Simulation summary

(101) chalcopyrite ZnGeSb2 surface
functional: r2SCAN+rVV10
E_surf: 0.74 J/m²

(11-22) Al2Ti3Si2O13 surface (P312)
functional: r²SCAN
E_surf: 1.23 J/m²

(001) perovskite BaZrS3 surface
functional: r2SCAN+rVV10
E_surf: 0.76 J/m²

(111) Mg4Ag3AuSb4 surface (I-4c2)
functional: r2SCAN+rVV10
E_surf: 0.77 J/m²

(011) Pd2GeAs surface (Pmn21)
functional: r²SCAN
E_surf: 0.90 J/m²

(114) MgSb2 surface (Immm)
functional: r2SCAN+rVV10
E_surf: 0.51 J/m²

(100) CuNOF4 surface (I4cm)
functional: r2SCAN+U+rVV10
E_surf: 0.27 J/m²

(100) LaAgTi2O6 surface (Pc)
functional: r²SCAN
E_surf: 1.15 J/m²

(110) Ag2BeSiS4 surface (I-42m)
functional: r²SCAN
E_surf: 0.38 J/m²

(01-11) ScGa3S6 surface (P31)
functional: r²SCAN
E_surf: 0.47 J/m²

(10-10) WC-type MoP surface
functional: r²SCAN
E_surf: 2.29 J/m²

(210) inverse Heusler Fe2CoSi surface
functional: r²SCAN
E_surf: 2.51 J/m²

(331) Cs2NdIO6 surface (Fm-3m)
functional: r2SCAN+rVV10
E_surf: 1.18 J/m²

(101) marcasite-type FeSe2 surface, non-spin-polarized
functional: r²SCAN
E_surf: 0.80 J/m²

(111) cubic CsK2Sb surface, different surface termination
functional: r2SCAN+rVV10
remark: may be polar
E_surf: 0.40 J/m²

(331) 3C-SiC surface (F-43m)
functional: r²SCAN
remark: may be polar
E_surf: 3.73 J/m²
experimental value: SiC (phase not stated): mean surface energy 2.8 J/m² (ceramic)

(11-20) YHfONS surface (P3m1)
functional: r²SCAN
remark: perhaps lowered by a distortion
E_surf: 1.19 J/m²

(110) Mg4Cu3AgSb4 surface (I-4c2)
functional: r2SCAN+rVV10
E_surf: 0.78 J/m²

(02-21) Nb12SnGe3 surface (R-3c)
functional: r²SCAN
E_surf: 2.13 J/m²

(130) LaSiP3 surface (Pna21)
functional: r²SCAN
E_surf: 0.76 J/m²

(151) Sc5Ta2B13 surface (Cmcm)
functional: r²SCAN
E_surf: 2.74 J/m²

(211) Cd2AsI surface (I-42d)
functional: r2SCAN+rVV10
E_surf: 0.42 J/m²

(0001) Ta3CN surface (R3m)
functional: GGA-PBEsol
E_surf: 2.27 J/m²

(311) Y2NiZn surface (Fm-3m), non-spin-polarized
functional: r²SCAN
E_surf: 1.19 J/m²

Tm5Pb2Ge2 (Cmce), (311) surface
functional: r²SCAN
E_surf: 1.23 J/m²

(010) B2O3 surface (Pbcn)
functional: r²SCAN
E_surf: 0.63 J/m²
experimental value: B2O3 (phase not stated): mean surface energy 0.096 J/m² (solid)

(20-1) Ge3SiO8 surface (C2/m)
functional: r²SCAN
E_surf: 1.18 J/m²

(001) Cd4Sb3As surface (P21)
functional: r2SCAN+rVV10
E_surf: 0.49 J/m²

(101) ScSbTe surface (P4/nmm)
functional: r²SCAN
E_surf: 0.39 J/m²

(010) Ca3Bi2O6 surface (P21/c)
functional: r²SCAN
E_surf: 0.20 J/m²

ScFeCo2 (Fm-3m), (311) surface
functional: r²SCAN
E_surf: 2.09 J/m²

RuAsTe (P21/c), (100) surface
functional: r2SCAN+rVV10
E_surf: 0.94 J/m²